Computed values

With DFT-PBE, we obtain for tetragonal W2TiGeSi5 (I4mm) (+2% biaxial strain in the (001) plane) a density of states within about 0.2 eV of the Fermi energy of 0.250 states/eV per atom. With DFT-r2SCAN, we obtain for tetragonal YGa2AlN4 (I-4m2) (on the lattice of YSc2AlN4) (remark: doubtful) a density of states within about 0.2 eV of the Fermi energy of 0.019 states/eV per atom. Calculations on monoclinic IrPdNi2Si4 (Pm) with rSCAN yield a density of states within about 0.2 eV of the Fermi energy of 0.230 states/eV per atom. With DFT-r2SCAN, we obtain for tetragonal BiSbO4 (P-4m2) (at 10 GPa) a density of states within about 0.2 eV of the Fermi energy of 0.058 states/eV per atom. Calculations on monoclinic Ag2NiSn (Pm) with DFT-r2SCAN yield a density of states within about 0.2 eV of the Fermi energy of 0.415 states/eV per atom. Calculations on hexagonal TaWO4 (P-6m2) (+1.5% biaxial strain in the (0001) plane, other dimensions held) with rVV10 yield a density of states within about 0.2 eV of the Fermi energy of 0.498 states/eV per atom and an average in-plane stress (σ_xx + σ_yy)/2 (tensile > 0) of 8.589 GPa. Calculations on tetragonal NaLaVO4 (I4mm) with DFT-PBE yield a density of states within about 0.2 eV of the Fermi energy of 0.508 states/eV per atom, a spin polarisation near the Fermi level of 87.45 % and a largest local spin magnetic moment μ_spin of 0.746 Bohr magnetons. Calculations on orthorhombic CuGaAl (Fmmm) (+3% biaxial strain in the (001) plane, other dimensions held) with DFT-PBE yield a density of states within about 0.2 eV of the Fermi energy of 0.354 states/eV per atom. With WC, we obtain for PtTeSe (P3m1) a density of states within about 0.2 eV of the Fermi energy of 0.345 states/eV per atom and a ⟨v_F⟩ of 5.087 10⁵ m/s. With revTPSS, we obtain for B2 WMo a density of states within about 0.2 eV of the Fermi energy of 0.529 states/eV per atom. Calculations on tetragonal Cs2CuScBr6 (P4/mmm) with DFT-PBEsol yield a density of states within about 0.2 eV of the Fermi energy of 0.127 states/eV per atom. Calculations on MoReSe4 (P-6m2) with DFT (LDA) yield a density of states within about 0.2 eV of the Fermi energy of 0.519 states/eV per atom.